Calculated properties

Calculations on MnSn(BO3)2 (space group R-3) with PBE+U yield a density of 4.59 g/cm³. Experimentally, it has a density of 4.73 g/cm³ (tusionite, dolomite type, measured specific gravity).
With r2SCAN linear response, Monte Carlo, we obtain for NiFeO₅P (space group No. 15) (transition: Néel) a Néel temperature by linear response of 308 K.
Calculations on Mn₂K₃O₈ (space group No. 166) with HSE06 hybrid DFT yield a calculated band gap of 0.18 eV.
With HSE06 hybrid DFT, we obtain for vacancy-ordered double perovskite potassium hexabromostannate (space group No. 225) a calculated band gap of 2.16 eV.
Calculations on FeRu₂Si (space group No. 225) with r2SCAN+rVV10 yield an energy of formation of -0.46 eV/atom.
With r2SCAN+U, we obtain for Na13Ni7O20 (space group P2/m) a volume of 10.0 Å³/atom.
With r2SCAN meta-GGA, we obtain for PON (space group I212121) a density of 2.72 g/cm³, an energy above competing phases of -56 meV/atom and a cohesive energy of 4.96 eV/atom.
With r2SCAN meta-GGA, we obtain for ThCdF₆ (space group No. 12) an energy of formation of -3.70 eV/atom.
With DFT (PBE), we obtain for SnAuF₈ (space group No. 8) a net moment of 0.00 μB/atom.
Calculations on layered perovskite distrontium ruthenate with r2SCAN meta-GGA yield an energy of formation of -2.35 eV/atom.
With r2SCAN+rVV10, we obtain for VFe₂NaS₄ (space group No. 8) an energy above competing phases of 50 meV/atom.
With r2SCAN meta-GGA, we obtain for TaTiKO₅ (space group No. 11) a volume of 15.0 Å³/atom.